First-principles data

Crystal, System, Functional, Remark, ¹⁷O quadrupole coupling C_Q (eQV_zz/h) [MHz], Electric field gradient asymmetry parameter
amorphous InGaZnO4 cooled from the melt at 3 K/ps, "O atom (of a hydroxyl; neighbours Zn at 2.11 Å (which has 5 O), In at 2.24 Å (6 O), Zn at 2.48 Å (5 O); H at 0.988 Å; 0.99 Å from the defect) at interstitial H (charge -1; as a hydroxyl; nearest metals In at 2.5 Å, In at 2.5 Å, In at 2.7 Å, Zn at 2.8 Å and Zn at 2.8 Å)", DFT (r2SCAN), "such values missed their lab check; a learned potential made the glass; it may ionize in a larger cell; metals trap two of the electrons, and in HSE06 such forms are almost never as stable as charge +1; includes a lasting rearrangement of the glass", -5.29, 0.69